formula, case, theory, length of the new Si-Ge bond in the product [Å], length of the new H-Ge bond in the product [Å]
otherwise H-covered Si(110), "reaction SiH2Cl2(g) → SiHCl2* + H* (dissociative adsorption) at two bonded surface atoms (bare Ge and bare Ge), 1.25 nm² cell", r2SCAN+rVV10, 2.40, 1.54